Compound  Symmetry  Case  Functional  Remark  E − E(P3m1 order, 25% unlike pairs) [meV per atom]
HgZnSe2  P3m1  P3m1 order with 38% unlike pairs  r2SCAN  -  0.301
TiSiC2  P3m1  P3m1 order with 38% unlike pairs  r2SCAN  doubtful: it includes the strain energy of another functional's geometry  25.63